Task: estimate the MACE-MPA-0 (machine-learned potential) result for In2Al2O3S3 (space group R3) (at 5 GPa).
Answer: volume 13.9 Å³ per atom

Q: What does DFT (PBE) give for MnFeCo3Ni3 (space group P-4m2)?
A: The volume is 11.2 Å³ per atom.